Simulation summary

InGaZnO4 (amorphous, low density, 5.53 g/cm³), O atom (bonded to 2 In and 1 Ga; 2.54 Å from the defect) at an O vacancy holding one H (charge +1; as H on metal; the missing O was bonded to 1 In, 1 Ga and 1 Zn; nearest metals Ga at 1.7 Å, Zn at 2.0 Å, In at 2.3 Å, Ga at 2.8 Å and Ga at 3.3 Å) by DFT-r2SCAN (remark: not checked against measurements; a learned potential made the glass; includes a lasting rearrangement of the glass; without the cell's charged background, about 0.2 eV higher per unit of positive charge; with the core hole its sign may differ) → O 1s XPS binding energy shift (initial-state approximation) referenced to the mean of all O sites in the defect-free film 0.96 eV, O 1s BE shift (initial state only, same atom, defective minus pristine) 0.46 eV